According to r²SCAN, ZrPd2Zn [Fm-3m] has a formation energy from the elements of -0.7 eV/atom.

According to r²SCAN, RhPt2Ge4 [C2/m] has a formation energy from the elements of -0.4 eV/atom.

According to r²SCAN, Ti4Co2Ga5 [P2/m] has a shortest Ti–Co bond length of 2.43 Å, a shortest Co–Ga bond length of 2.49 Å and a shortest Ga–Ga distance of 2.61 Å.

At the r²SCAN+rVV10 level, C12H10Br4 [P-1] shows an elastic stiffness constant C44 of 6.8 GPa, an elastic stiffness constant C55 of 5.7 GPa, an elastic stiffness constant C66 of 4.3 GPa, an elastic stiffness constant C14 of 0.7 GPa, an elastic stiffness constant C15 of 0.2 GPa and an elastic stiffness constant C16 of 0.0 GPa.